Formula; Space group; System; Functional; Remark; Density of states within about 0.4 eV of the Fermi level [states/eV per atom]
6R-TaS₂; -; -; HSE06+D3(BJ); -; 0.402
Cr₃B₂; P4/mbm; -; DFT-HSE06; -; 0.498
AuSb₂F₁₂; P1̄; neutral F vacancy defect (site 3 of 6), 30-atom simulation cell; DFT (LDA); doubtful: a missing or small moment may come from starting with too little spin, or none; 0.211
A15 Nb3Si; Pm-3n; Re substituting for Nb, 1 in 24; r2SCAN+rVV10; -; 0.939
NbIn; I4/mmm; substitutional Pb impurity at the In site, sublattice concentration 1/12; DFT-PBEsol; -; 0.605
CrV₂WN₄; P6̄m2; substitutional S impurity at the N site (next to 3 V and 3 W), sublattice concentration 1/16; DFT (LDA); -; 0.536
Ni₅Al₃; Cmmm; substitutional Cu impurity at the Al site (next to 4 Al and 8 Ni), sublattice concentration 1/12; DFT-r2SCAN; -; 0.391
NbMo₃Al₂C₂; P3m1; -; vdW-DF; -; 0.526
In₂NAs; Pmc2₁; -; DFT-HSE06; -; 0.049
famatinite (Cu₃SbS₄); -; -; r2SCAN+SOC; -; 0.242
Zr2Nb2Fe4As3P; Pm; -; MS0; -; 0.613
V₁₂RuGe₃; Pmmm; neutral Ge-on-vanadium antisite (site 1 of 5), 32-atom simulation cell; DFT-HSE06; -; 0.611